We ran r²SCAN on intermetallic Ta₅Mo₄Co (P4/mmm, tetragonal) and found that its color coordinate L* is 78, its a* value is 1, its b* value is 1 and its metric chroma C*_ab is 2.